Simulation summary

crystal; case; functional; remark; initial-state O 1s binding-energy shift (relative to its element's mean in the defect-free film) [eV]; initial-state O 1s binding-energy shift (relative to the same atom without the defect) [eV]
low-density non-crystalline InGaZnO₄ (mass density 4.75 g/cm³); "O atom (bonded to 1 In, 1 Ga and 1 Zn; 2.87 Å from the defect) at an O vacancy holding one H (charge +1; as H on metal; the missing O was bonded to 1 In and 2 Ga; nearest metals In at 2.0 Å, Ga at 2.7 Å, Ga at 2.9 Å, Zn at 3.2 Å and Zn at 3.3 Å)"; r2SCAN; "not checked against measurements; a learned potential made the glass; includes a lasting rearrangement of the glass; without the cell's charged background, about 0.2 eV higher per unit of positive charge; with the core hole its sign may differ"; 0.38; -0.04